First-principles data

monoclinic Ti2Cr2N5 [C2/m] by r2SCAN → crystal density 5.08 g/cm3, energy above the convex hull of competing phases 129 meV atom⁻¹, cohesive energy (E_coh) 5.62 eV atom⁻¹
tetragonal Ga2MnSe4 [I-4] by r2SCAN+rVV10 → shear modulus 22 GPa, Young's modulus 56 GPa
monoclinic Cu12Bi12EuSr11S36 [Pm], (011)-oriented surface by r2SCAN → γ_surf 0.4 J/m^2
hexagonal Zr2TeI2 [P6_3/mmc] by rev-vdW-DF2 → crystal density 6.69 g/cm3, energy above the convex hull of competing phases 8 meV atom⁻¹, total density of states (TDOS) at EF 0.12 per eV per atom
TaRh3Pt4 [P4/mmm], (001) surface by r2SCAN → γ_surf 1.8 J/m^2
monoclinic Rh3SrO6 [P2_1/m] by PBEsol → shear modulus 44 GPa, Young's modulus 115 GPa
monoclinic Bi3SbS6 [P2_1/m] by r2SCAN+rVV10 → calculated energy gap 1.2 eV
orthorhombic Cs2SiSb2 [Pccn] by r2SCAN+rVV10 → net magnetic moment μ 0.0 μB/atom
monoclinic ThY4N5 [C2/m] by r2SCAN → net magnetic moment μ 0.0 μB/atom
NaSi2N3 [Imm2], (112) surface by r2SCAN+rVV10 (remark: may be polar) → γ_surf 2.1 J/m^2
hexagonal Zn2Rh3Ca [P6/mmm], (21-31)-oriented surface by PBEsol → electron work function 4.3 eV
monoclinic Zr2Sm2O5SeS [C2/m] by r2SCAN → formation enthalpy -3.3 eV atom⁻¹
monoclinic Ti3GeSiN6 [P2_1/m], non-spin-polarized by r2SCAN → average volume per atom 10 A^3/atom
monoclinic W3La2O12 [C2/c] by r2SCAN → net magnetic moment μ 0.0 μB/atom
Be2GaAlSbAsTe2 [R3m] by r2SCAN+rVV10 → calculated energy gap 0.7 eV
Zr4Mn3Fe3Ni2 [R-3m] by r2SCAN (remark: the magnetic order is undecided) → net magnetic moment μ 1.1 μB/atom